{"compound": "Cd₈Si₈Sb₁₅S", "space_group": "C2", "method": "r2SCAN", "density [g cm⁻³]": 5.17, "energy relative to competing phases [meV per atom]": 110, "cohesion energy [eV per atom]": 2.71, "total DOS at the Fermi energy [per eV per atom]": 0.23}
{"compound": "Zn2Sn2Sb3P", "space_group": "C2", "method": "r²SCAN+rVV10", "density [g cm⁻³]": 5.54, "energy relative to competing phases [meV per atom]": 21, "cohesion energy [eV per atom]": 2.89}
{"compound": "VSe₅", "space_group": "Cmcm", "method": "r²SCAN+rVV10", "density [g cm⁻³]": 5.17, "energy relative to competing phases [meV per atom]": 15, "cohesion energy [eV per atom]": 3.49, "total DOS at the Fermi energy [per eV per atom]": 0.02}
{"compound": "Cu₁₆Hg₆InGe₈SbS₃₂", "space_group": "Cm", "system": "nonmagnetic calculation", "method": "r²SCANh", "density [g cm⁻³]": 5.25}
{"compound": "Ca₂Cu₃O₅", "space_group": "Cmmm", "method": "r²SCAN+rVV10", "density [g cm⁻³]": 5.03, "energy relative to competing phases [meV per atom]": 34, "cohesion energy [eV per atom]": 4.89}
{"compound": "Ag₁₆Sn₇OsSe₁₆S₈", "space_group": "Pm", "method": "r²SCAN+rVV10", "density [g cm⁻³]": 5.74, "energy relative to competing phases [meV per atom]": 88, "cohesion energy [eV per atom]": 3.37}
{"compound": "defect chalcopyrite mercury gallium telluride", "space_group": "I-4", "observed": "density 6.481 g/cm³ (tetragonal defect chalcopyrite type, X-ray density)", "method": "r²SCAN+rVV10", "density [g cm⁻³]": 6.34, "energy relative to competing phases [meV per atom]": -20, "cohesion energy [eV per atom]": 2.75}
{"compound": "Ga2S3", "space_group": "I41md", "system": "no spin", "observed": "Ga2S3 (Cc): cohesive energy 3.92 eV per atom (heats of formation); Ga2S3 (α): density 3.65 g/cm³", "method": "r2SCAN", "density [g cm⁻³]": 3.19, "cohesion energy [eV per atom]": 3.68}